Calculated properties

| crystal | symmetry | case | method | remark | E_f [eV] |
|---|---|---|---|---|---|
| spinel ZnIn2O4 | Fd-3m | neutral Zn antisite on the In site, 28-atom supercell, referenced to the pure elements | PBE | - | 2.12 |
| SbSBr | Pnma | neutral S antisite on the Br site, 24-atom supercell, referenced to the pure elements | PET-OMat-S+D3(BJ) (machine-learned potential) | - | 1.54 |
| ordered Rb3P0.5As0.5 | P-6m2 | neutral Rb monovacancy (next to 1 As, 3 P and 7 Rb), 24-atom supercell, referenced to the pure elements | SevenNet-0 (machine-learned potential) | - | 0.14 |
| Li5TaO5 | C2/m | neutral Li monovacancy (site 1 of 3), 33-atom supercell, referenced to the pure elements | PBEsol | - | 4.71 |
| HfTaC2 | P4/mmm | neutral C vacancy (next to 4 Hf and 2 Ta), 32-atom cell, from the pure elements | PBEsol | - | 1.28 |
| ScBiSSeTe | - | neutral Se monovacancy (next to 2 Bi and 1 Sc) in a sheet, 20-atom supercell, referenced to the pure elements | PET-OMAD-S (machine-learned potential) | - | 1.85 |
| ordered Sn0.5Si0.5O2 | Cmmm | neutral Sn monovacancy, 24-atom supercell at +2% (001) epitaxial strain ({001} in tetragonal indexing), pure-element chemical potentials | SevenNet-l3i5 (machine-learned potential) | - | 8.07 |
| MoSSe | P-6m2 | neutral S antisite on the Mo site (next to 6 Se), 24-atom supercell, referenced to the pure elements | r2SCAN | doubtful: it includes the strain energy of another functional's geometry | 5.71 |
| FeSi-type RuGe | - | neutral Ge monovacancy, supercell size: 32 atoms, chemical potential limit: Ge-rich | PBE | - | 2.41 |
| Pt2Si | P31m | neutral Pt antisite on the Si site (site 2 of 2), supercell size: 27 atoms, chemical potential limit: Si-rich | PBEsol | - | 4.91 |
| Nb2W3 | I4/mmm | neutral W monovacancy (next to 4 Nb and 4 W), supercell size: 25 atoms, chemical potential limit: W-rich | PET-OMAD-S (machine-learned potential) | - | 3.25 |
| ordered Si0.5Ge0.5 | Pmma | neutral Ge antisite on the Si site, in-plane biaxial strain of -1.2%, (100) orientation (pseudocubic {110}), 32-atom simulation cell, Si-rich growth conditions | PBEsol | - | -0.01 |
| IrO2 | P42/mnm | neutral H interstitial, 24-atom cell, O-rich | r2SCAN | - | 0.07 |
| MnP-type FeP | Pnma | neutral interstitial C atom, supercell size: 32 atoms, chemical potential limit: Fe-rich | PBEsol | - | 3.79 |
| MgY | P-6m2 | neutral Mg antisite on the Y site (next to 12 Y), supercell size: 24 atoms, chemical potential limit: Mg-rich | r2SCAN | - | -0.07 |
| Hf2CN | C2/m | neutral C self-interstitial, 32-atom supercell, referenced to the pure elements | PET-OMAD-S (machine-learned potential) | - | 4.87 |